DFT results

## gaseous Si(vinyl), name: vinylsilicon
ωB97X-D3(BJ) results
Si-C distance (center to ligand): 1.828 Å

## intermediate species in the vapor-phase reaction between Rh(CH₂CHCH₂)(CO)₂ and Si₂H₆ that yields Rh(SiH₃)(CO)₂ and SiH₃CH₂CHCH₂, singlet, with only the breaking Rh–C and forming Rh–Si bonds present among the reacting bonds
ωB97X-D3(BJ) results
Si-C distance (bond that the reaction forms): 3.22 Å
Si-C Mayer bond order (bond that the reaction forms): 0.00